compound  space group  case  functional  remark  result
IGZO  R3m  Pt_Ga defect, ordered structure, charge state -1, off-center Pt, free-carrier scattering neglected, defect concentration 1 × 10²⁰ cm⁻³  PBEsol (partly with r2SCAN force constants) + T-matrix and Boltzmann transport  the same calculation in r2SCAN missed its lab check on dopants that give free carriers; the defect's scattering is probably a little low; the real, disordered material conducts heat much less well  κ_L (⊥ c, 300 K) 17.4 W/(m·K); lattice thermal conductivity along the c axis at 300 K 13.2 W/(m·K)
4H-SiC  P63mc  Cd on C's site, 4H polytype, hexagonal (h) C site, neutral, 2 unpaired electrons, averaged over directions  r2SCAN + T-matrix and Boltzmann transport  this method missed its lab check; leaves out scattering by the defect's spin or reorientation  κ_lat(300 K) at a defect concentration of 1×10¹⁷ cm⁻³ 425 W/(m·K); lattice thermal conductivity (LTC) with 1 × 10^18 defects/cm^3 at T = 300 K 401 W/(m·K); κ_L at 300 K with 1 × 10¹⁹ defects/cm³ 291 W/(m·K); phononic thermal conductivity at 300 K with 1 × 10²⁰ defects per cubic centimeter 119 W/(m·K)